DFT results

At the r2SCAN level, Si: silicon with 4 H added, structure d17113 shows an energy from the start of -0.30 eV. According to PBEsol, SiO2: α-quartz with 1 O and 1 P added, and 1 Si removed, in charge state +1, structure 92e54c has an energy from the start of -0.22 eV. At the PBEsol level, AlN: AlN with 1 C and 3 O added, and 1 Al and 2 N removed, in charge state −1, structure be0036 shows an energy from the start of -3.26 eV. According to r2SCAN, GaN: GaN with 1 C added and 2 N removed, in charge state −1, structure b8856f has an energy from the start of 0.07 eV. According to PBEsol, SiC: 4H-SiC with 2 N and 1 Si added, structure df7b5d has an energy from the start of -0.81 eV. At the PBEsol level, BN: monolayer hexagonal BN with 3 Si added, structure 939117 shows an energy from the start of -6.71 eV. At the PBEsol level, In2O3: In2O3 with 1 N and 2 Sn added, and 2 In removed, in charge state +1, structure a585bc shows an energy from the start of 1.01 eV. At the PBEsol level, HfO2: the (−111) surface of monoclinic HfO2 with 5 F and 1 H added, and 2 O removed, structure 7e9d58 shows an energy from the start of -0.50 eV. According to PBEsol, Cu: the Cu(111) surface with 1 Cl, 2 Cu and 1 S added, structure 571012 has an energy from the start of -0.91 eV. According to PBEsol, Al2O3: the α-Al2O3(0001) surface with 1 O and 3 H added, structure 0e752b has an energy from the start of -3.14 eV. At the r2SCAN level, C: diamond with 3 C removed, in charge state −1, structure 9e9d5a shows an energy from the start of -1.26 eV. According to PBEsol, TiN: the TiN(001) surface with 1 O and 2 H added, and 1 Ti removed, structure 1d5160 has an energy from the start of -0.03 eV.